DFT results

PET-OMAD-S (machine-learned potential) run on KAgTe (space group P-6m2) finished: V/N = 31.5 Å3/atom
B3LYP run on GdTeF (space group P4/nmm) finished: magnetic moment per atom = 2.33 μB/atom
HSE06 run on ordered Ga0.75Al0.25P0.25Sb0.75 (space group Pmm2) finished: bulk modulus B = 61 GPa
r²SCAN run on Ga6AlBi7 (space group R3m) finished: ΔH_f = -0.02 eV per atom